SevenNet-0 (machine-learned potential) predicts that a sheet of TaS2 has a lowest optical phonon at the zone centre (negative if imaginary) of 125.6 cm⁻¹.

GFN1-xTB (tight binding) gives hcp Pd in P63/mmc a lowest optical phonon at the zone centre (negative if imaginary) of 60.39 cm⁻¹.

r2SCAN predicts that luzonite Ga3AlAs4 in P-43m has a lowest optical phonon at the zone centre (negative if imaginary) of 81.38 cm⁻¹.

PBEsol gives NaScO2 in I41/amd (at 6 GPa) a lowest optical phonon at the zone centre (negative if imaginary) of 152.1 cm⁻¹, a mean electronic relative permittivity of 4.240, a long-wavelength refractive index (mean over directions) of 2.059 and a birefringence (extraordinary less ordinary index) of 0.004.